First-principles data

## HfZrTi6N8 (Amm2)
SevenNet-0 (machine-learned potential) results
mean atomic volume: 10.3 Å³ per atom

## orthorhombic HfZrSi2S2 (Imma)
BLYP results
formation energy referenced to the P4/nmm phases of ZrSiS and HfSiS: 0.327 meV/atom

## tetragonal RuNiAl2 (P4/mmm), (110) face, 8.4 Å film
DFT-PBE results
remark: doubtful: it includes the strain energy of another functional's geometry
E_surf: 1.91 J/m^2

## hexagonal rhenium diboride, W_Re, 1 in 8
DFT-PBE results
density of states within about 0.4 eV of the Fermi energy: 0.238 states/eV per atom

## rhombohedral Al2B3N5 (R3m), Vac_Al^{0} (site 2 of 2), 40-atom cell
DFT (LDA) results
remark: doubtful
net spin magnetization integrated over the cell: 0.102 μB
largest on-site spin moment: 0.016 μB

## zinc-blende gallium antimonide (F-43m)
DFT-PBE results
mean atomic volume: 30.3 Å³ per atom

## rhombohedral ZnSnN2 (zinc tin nitride) (R3m), H_i^{0}, 28-atom cell, from the pure elements
LAK results
remark: doubtful: it includes the strain energy of another functional's geometry
defect formation enthalpy ΔHf: 0.12 eV

## trigonal CaCdZnSb2 (P3m1)
PET-MAD-S 1.6 (machine-learned potential) results
G_Hill: 21.07 GPa
Young's modulus (Voigt–Reuss–Hill average): 54.57 GPa
stiffness matrix element C11: 84.76 GPa
stiffness matrix element C12: 28.70 GPa
stiffness matrix element C13: 26.40 GPa
stiffness matrix element C33: 69.08 GPa

## Cs2RbI3 (I4/mmm), (110) surface, 11.3 Å film
PBE+D3 results
E_vac − E_CBM: 1.42 eV

## TaNbO5 (Cm), (010) surface, 3.9 Å film
PBE0@PBE results
theoretical bandgap: 5.37 eV

## cubic HgAg3 (Pm-3m)
DFT-PBE results
mean atomic volume: 18.8 Å³ per atom

## BeCd4Se2Te3 (Cm), (010) surface, 4.3 Å film
DFT-PBEsol results
E_vac − E_VBM: 5.61 eV

## rhombohedral InSbTe3 (R3m), 2D form, 1 layer
PBE+D3(BJ) results
E_form: -0.10 eV atom⁻¹

## NiNb2S5 (Cmcm), sheet, 2 layers
PBE+D3(BJ) results
work function Φ: 5.61 eV

## rhombohedral WTi3C4 (R-3m), Vac_C^{0} (next to 3 Ti and 3 W), 32-atom cell
DFT-PBE results
density of states within about 0.4 eV of the Fermi energy: 0.278 states/eV per atom

## CaI2 (Pnnm), (001) surface, 9.1 Å film
DFT-PBEsol results
E_vac − E_CBM: 2.42 eV